wurtzite beryllium monoxide (P6_3mc, hexagonal), As substitutional on O, defect charge of -1 | HSE06 (partly with r2SCAN force constants) + T-matrix (remark: not checked against measurements; the defect's scattering is probably a little low; a weak resonance can come from the cell's size; the change in the bonds probably reaches beyond the atoms calculated) | frequency of resonant phonon scattering 5.2 THz
3C-carborundum, Ba substitutional on C, defect charge of +4 | PBEsol (partly with r2SCAN force constants) + T-matrix (remark: not checked against measurements; the defect's scattering is probably a little low; a weak resonance can come from the cell's size; from a small supercell, whose images affect the defect strongly) | frequency of resonant phonon scattering 2.0 THz
c-boron monoarsenide, Ga substitutional on B, charge state q = 0 | PBEsol (partly with r2SCAN force constants) + T-matrix (remark: not checked against measurements) | frequency of resonant phonon scattering 3.4 THz
MgO (Fm-3m), Er on Mg's site, charge +1 | PBEsol (partly with r2SCAN force constants) + T-matrix (remark: not checked against measurements; the defect's scattering is probably a little low; a weak resonance can come from the cell's size) | frequency of resonant phonon scattering 3.7 THz
carbon (C) (Fd-3m, cubic), B interstitial defect, defect charge of -1 | r2SCAN + T-matrix (remark: not checked against measurements) | frequency of resonant phonon scattering 12 THz
zinc-blende boron nitride, F interstitial defect, defect charge of +1 | r2SCAN + T-matrix (remark: not checked against measurements; the defect's scattering is probably a little low; a weak resonance can come from the cell's size) | frequency of resonant phonon scattering 4.3 THz
hexagonal gallium mononitride, Al substitutional on Ga, charge state q = 0 | r2SCAN + T-matrix (remark: not checked against measurements) | frequency of resonant phonon scattering 7.6 THz
diamond cubic elemental silicon (Fd-3m, cubic), Rh on a lattice site, defect charge of +1 | HSE06 (partly with r2SCAN force constants) + T-matrix (remark: not checked against measurements; from a small supercell, whose images affect the defect strongly) | frequency of resonant phonon scattering 2.5 THz